an H interstitial near the HfO2/GaAs(110) interface (1.7 Å into the amorphous HfO2 from interface 2, the lower (110) face of GaAs against HfO2, bonded to 1 O at charge +1, bonded to 1 Ga + 1 Hf at charge -1) was studied in HSE06 hybrid DFT (remark: one site in one model; the H stays a proton, with its electrons on the stack's own atoms; this method missed its lab check), where its isotropic Ga-69 hyperfine coupling of the atom with the most spin (charge state 0) equals 1779.9 MHz.